| Formula | Space group | Theory | Largest spin moment on one atom [μB] |
|---|---|---|---|
| NiAlCl₆ | C2/m | HSE06 | 0.964 |